α-cristobalite SiO$_2$(101) with a single-silanol density of 4.9 nm⁻², band of the antisymmetric Si-C stretch of CH3 bonded to Si (mixed with the motion of the slab's own bonds; rock of CH3 bonded to Si; 2 modes per cell) at the reacting site before the step O-SiMe3* + SiCl4 → O-SiCl3* + SiMe3Cl (earlier: SiMe3(NMe2) binds at O-H and loses NMe2 as HNMe2), 1.6 nm² per periodic cell | rev-vdW-DF2 | mean bond length ⟨r⟩ of the stretching bonds 1.870 Å